compound & system & method & remark & result \\
\hline
an O vacancy holding one H in amorphous In-Ga-Zn oxide (In:Ga:Zn = 1:1:2) & mean over sites & HISS & a learned potential made the glass; not checked against measurements & Ea,min of the single hop from H on metal to hydroxyl, q = +1 1.44 eV; lowest barrier for a single H hop between metal atoms, charge state +1 1.90 eV \\
the reaction Nb(CO)4* → Nb(CO)3* + CO* on Si-terminated NbSi2(10-12) & - & harmonic transition-state theory on RPBE//rev-vdW-DF2 & - & log10 of the reverse rate constant in s⁻¹ at 300 °C, per site at unit coverages 2.9 \\
the gas-phase reaction Al(allyl)3 → Al(allyl)2 + allyl & - & CCSD(T)//PBE0-D3(BJ) & not checked against measurements; the program warned about an electronic state & reaction enthalpy for bond cleavage at 298 K 268.2 kJ/mol \\
NH₂/H-terminated Si(100)-(2×1) (one of each per dimer, all NH₂ on the same side of the dimer row) & band of the bend of NH bonded to Hf and Si (the higher in wavenumber of 2 such; one mode per cell) at the reacting site after the step N-H* + HfCl4 → N-HfCl3* + HCl, lateral cell size 1.2 nm² & PBEsol & the product may have lower forms & harm. freq. 954 1/cm \\